Al4SiC4 (space group P63mc), (10-10) surface, ending in Al3C2 over Al2Si2C4, from the bulk band edges by HSE06 -> electron affinity 2.93 eV
Mg3Fe2O7 (space group Cmc21), (110) surface, ending in O over Mg and O, from the bulk band edges by r²SCAN+U -> electron affinity 5.53 eV
mullite-type Al5BO9(110) surface, terminated by B over O, from the bulk band edges by r2SCAN -> electron affinity 2.76 eV
Ca2TiO4 (space group I4/mmm), (103) surface, ending in half a plane of O over Ca, from the bulk band edges by HSE06 -> electron affinity 3.67 eV